Calculated properties

Compound; Symmetry; System; Method; Absorption coefficient at 420 nm [per μm]; Limiting solar efficiency of a film 500 nm thick [%]; Electronic permittivity by independent particles; Abbe number
Lu6(BO3)4(CO3)2(C2O4); P21/c, monoclinic; gap: HSE06, wavelength: 420, thickness: 500; r2SCAN with independent particles and HSE06's gap; 0.00; 0.0; 2.90; 61.0